Compound; Space group; Method; Result
GdPt2Ge2; P4/nmm; r²SCAN; "average net Bader charge per Gd atom 1.71 e; average net Bader charge per Pt atom -1.17 e; average net Bader charge per Ge atom 0.31 e"
davidlloydite (Zn3(AsO4)2·4H2O); -; r²SCAN; "pressure derivative of the band gap 20.9 meV/GPa; theoretical band-gap deformation potential dE_g/d ln V -1.01 eV; theoretical dE_g^dir/d ln V -0.67 eV; bulk modulus 48.5 GPa"
CsCuInP6O18; P-1; r2SCAN+U; Curie-Weiss temperature θ_CW -1.5 K
Cu5ScS4; Immm; r²SCAN; energy separation ΔE to the next valence band 0.19 eV